Calculated properties

Crystal	Space group	Case	Method	Remark	Result
Sn2SSe	-	free-standing 2D crystal, on the lattice of Ge2SSe	GGA-PBEsol	-	hole effective mass (harmonic mean over directions) 0.173 m₀
cubic Cs3YBr6	Fm-3m	at 6 GPa	LDA	doubtful	hole effective mass (harmonic mean over directions) 0.696 m₀
SiO2	Ima2	+2.25% biaxial strain in the (100) plane, other dimensions held	GGA-PBE	doubtful	hole effective mass (harmonic mean over directions) 3.985 m₀
orthorhombic MgCdZn2S4	Amm2	+3.6% biaxial strain in the (010) plane, other dimensions held	r²SCAN	-	hole effective mass (harmonic mean over directions) 0.481 m₀; strain-induced change in total energy 25.23 meV atom⁻¹; half-trace of the in-plane stress tensor (compression negative) 5.003 GPa
orthorhombic MgZn3O4	Amm2	+1% uniaxial strain along [100]	GGA-PBEsol	-	hole effective mass (harmonic mean over directions) 0.602 m₀; strain-induced change in total energy 0.462 meV atom⁻¹; tension-positive uniaxial stress 1.179 GPa
SrAl2HfO6	R32	at 4 GPa	r²SCAN	doubtful	hole effective mass (harmonic mean over directions) 1.798 m₀
tetragonal La3Ti2N3O4	I-4m2	-4.5% biaxial strain in the (001) plane, other dimensions held	GGA-PBEsol	-	hole effective mass (harmonic mean over directions) 0.604 m₀; strain-induced change in total energy 82.52 meV atom⁻¹; half-trace of the in-plane stress tensor (compression negative) -24.76 GPa
rhombohedral Al2TeSe	R3m	-	PBE+D3(BJ)	-	hole effective mass (harmonic mean over directions) 0.331 m₀; GH 16.93 GPa; polycrystalline Young's modulus (Hill) 42.29 GPa; elastic stiffness coefficient c11 80.78 GPa; elastic stiffness coefficient c12 20.93 GPa
rhombohedral GeSi6C7	R3m	on the lattice of SnSi6C7	GGA-PBE	-	hole effective mass (harmonic mean over directions) 0.588 m₀
Sn2S3Se	Pmc21	-1.2% uniaxial strain along [010]	LDA	doubtful	hole effective mass (harmonic mean over directions) 0.918 m₀
orthorhombic ZnInAlO4	Imma	-	PBEsol+D3(BJ)	doubtful	hole effective mass (harmonic mean over directions) 1.774 m₀
orthorhombic HfTi3O8	Cmmm	+2% uniaxial strain along [100]	GGA-PBEsol	-	hole effective mass (harmonic mean over directions) 3.779 m₀
rhombohedral SnCO4	R-3m	-	GGA-PBEsol	doubtful	hole effective mass (harmonic mean over directions) 4.316 m₀
monoclinic GeCSi2O8	C2	-	r²SCAN	-	hole effective mass (harmonic mean over directions) 2.564 m₀
monoclinic SnSi7C8	Pm	-	GGA-PBE	-	hole effective mass (harmonic mean over directions) 0.646 m₀
orthorhombic Pt3CdO6	Cmmm	on the lattice of Pt3ZnO6	AM05	doubtful: the gap is so narrow that the bands may be inverted	hole effective mass (harmonic mean over directions) 0.896 m₀